- SnTiBa2O6 [Pmm2]: HSEsol computed widest gap near the Fermi level 3.244 eV, computed gap between filled and empty levels 3.244 eV
- TiHfO4(110) surface [Pmc21], 7.1 Å thick film: PBEsol mean distance to the nearest neighbour 1.863 Å, distance between the film's outermost nuclei 5.829 Å, shortest distance between two atoms 1.779 Å
- BiTeCl [P63mc]: PBE+D3(BJ) lattice constant a 4.237 Å, lattice constant c 12.42 Å, density 6.399 g/cm³, mean distance to the nearest neighbour 2.988 Å, mean spacing of the layers 6.209 Å [experiment: a = 4.241 Å]
- WO3 [P4/mmm], neutral vacancy on the O sublattice (V_O) (site 2 of 2), +2% biaxial strain in the (001) plane, 32-atom supercell: PBEsol (remark: doubtful) net spin moment of the cell 0.219 μB, largest spin moment on one atom 0.049 μB
- GaNbO4 [I-4m2]: PBEsol computed band gap 1.83 eV
- MoTaS2Se2 [P-6m2], neutral Mo-on-Ta antisite, 24-atom cell: PBE+D3(BJ) (remark: doubtful) density of states within about 0.4 eV of the Fermi level 0.332 states/eV per atom
- MoWSe4 [Cc], atomically thin sheet, 2-layer: PBE+D3(BJ) hole mass (harmonic mean over directions) 1.230 m_e
- Mg4SiGe [P4/mmm]: PBE lattice constant a 4.515 Å, lattice constant c 6.386 Å
- TiZrO4(100) surface [I-4m2], 7.8 Å thick film: PET-OMat-S (machine-learned potential) surface energy 0.60 J/m2
- δ-TiN, neutral O at an interstitial site (O_i), 32-atom supercell: PBEsol density of states within about 0.4 eV of the Fermi level 0.424 states/eV per atom
- TiAl4 [Immm]: PET-OMat-S (machine-learned potential) volume 16.3 Å³/atom
- NiPdGeSi [Pmn21], As atom occupying a Si lattice site (As_Si), on 1 of 8 sublattice sites: SevenNet-0 (machine-learned potential) (remark: doubtful: it relaxed to a cell whose proportions differ from the given one's by over 8%) substitution energy 0.66 eV
- TaTiGe2Si2 [F222]: SevenNet-l3i5 (machine-learned potential) volume 15.5 Å³/atom
- ZrSeTe [R3m], sheet, 1 layer: PBE (remark: doubtful) electron affinity 5.15 eV
- MoGa2O6 [P42/mnm], Cd atom occupying a Ga lattice site (Cd_Ga), on 1 of 8 sublattice sites: PBEsol0 (remark: doubtful) computed widest gap near the Fermi level 1.739 eV
- SnGeSSe3 [Pm]: PET-MAD-S 1.6+D3(BJ) (machine-learned potential) volume 23.6 Å³/atom